According to r2SCAN, Cs3(B12H12)Br (space group R-3m) has a root-mean-square displacement of Cs along one axis at 298 K of 0.172 Å, a root-mean-square displacement of B along one axis at 298 K of 0.139 Å, a root-mean-square displacement of H along one axis at 298 K of 0.197 Å and a root-mean-square displacement of Br along one axis at 298 K of 0.162 Å.